Simulation summary

HSE06 gives OsSbSe [No. 14] a calculated least direct gap of 1.93 eV.